| Crystal | Case | Method | Result |
|---|---|---|---|
| the transition state of the gas-phase protolysis SiH(CH3)3 + HBr → SiHBr(CH3)2 + CH4 | singlet path | ωB97X-D3(BJ) | bond-forming H···C distance 1.23 Å; Mayer bond order of the forming H-C bond 0.53 |
| Al(C2H5)2(OH) + H2O → Al(C2H5)(OH)2 + C2H6 protolysis transition state in the gas phase | singlet pathway | ωB97X-D3(BJ) | bond-forming H···C distance 1.51 Å; Mayer bond order of the forming H-C bond 0.31 |
| the transition state of the gas-phase protolysis Pt(CH3)(NH2)2Cp + NH3 → Pt(NH2)3Cp + CH4 | singlet path | ωB97X-D3(BJ) | bond-forming H···C distance 1.33 Å; Mayer bond order of the forming H-C bond 0.53 |
| transition state of the gas-phase protolysis Al(CH3CH(CH3)O)(CH3O)(CH3) + CH3OH → Al(CH3CH(CH3)O)(CH3O)2 + CH4 | singlet pathway | ωB97X-D3(BJ) | bond-forming H···C distance 1.48 Å; Mayer bond order of the forming H-C bond 0.39 |
| transition state of the gas-phase protolysis Ir(cod)Cp + N2H4 → Ir(NH2NH)(cod) + CpH | singlet path; cod: 1,5-cyclooctadiene | ωB97X-D3(BJ) | bond-forming H···C distance 1.21 Å; Mayer bond order of the forming H-C bond 0.69 |
| the transition state of the gas-phase protolysis AlH(CH3)2 + HN(CH3)2 → AlH(N(CH3)2)(CH3) + CH4 | singlet path | ωB97X-D3(BJ) | bond-forming H···C distance 1.40 Å; Mayer bond order of the forming H-C bond 0.48 |
| product complex of the gas-phase silylation Mo(CH2CHCH2)Cp(CO)2 + SiHCl3 → Mo(SiCl3)Cp(CO)2 + CH3CHCH2 | multiplicity: singlet | ωB97X-D3(BJ) | d(H–C) for the bond formed by the reaction 1.10 Å; Mayer bond order of the H–C bond formed in the reaction 0.96 |